Computed values

| Formula | System | Method | Result |
|---|---|---|---|
| second transition state in the aqueous cleavage of the Ge-Ge bond of GeH2(OH)-GeH3 (a cluster model of germanium) by water (helped by H3PO4) | 3 further explicit waters, etchant at 1 mol/L, direct path with no adduct; at this point: H transfer | B3LYP-D4/C-PCM | germanium–germanium separation along the bond to the leaving group 4.160 Å; magnitude of the imaginary wavenumber 154 cm-1 |
| second transition state in the aqueous cleavage of the Ge-Ge bond of Ge(OH)2F-GeH3 (a cluster model of germanium) by water | 3 further explicit waters, in pure water, associative path; at this point: Ge-Ge breaks | B3LYP-D4/C-PCM | germanium–germanium separation along the bond to the leaving group 3.565 Å; magnitude of the imaginary wavenumber 69 cm-1 |
| first transition state in the aqueous oxidation of the Ge-Ge bond of Ge(OH)2F-GeH3 (a cluster model of germanium) by peracetic acid | 3 further explicit waters, etchant at 1 mol/L, multistep oxidation; at this point: Ge-O forms and 2 H transfers | B3LYP-D4/C-PCM | germanium–germanium separation along the bond to the leaving group 2.438 Å; magnitude of the imaginary wavenumber 271 cm-1; length of the forming Ge–O bond 2.282 Å; ∠(forming bond, bond to LG) 82 ° |
| first transition state in the aqueous cleavage of the Ge-Ge bond of GeH2(GeH3)-GeH3 (a cluster model of germanium) by water | 4 further explicit waters, in pure water, direct path with no adduct; at this point: Ge-O forms, Ge-Ge breaks and 2 H transfers | B3LYP-D4/C-PCM | germanium–germanium separation along the bond to the leaving group 3.054 Å; magnitude of the imaginary wavenumber 60 cm-1; length of the forming Ge–O bond 1.950 Å; ∠(forming bond, bond to LG) 175 ° |